DFT results

formula	space group	system	functional	lowest ω_opt(Γ) (< 0 if imaginary) [cm-1]
C7H8O2Te	P-1, triclinic	pressure: 1 GPa	rVV10	35.11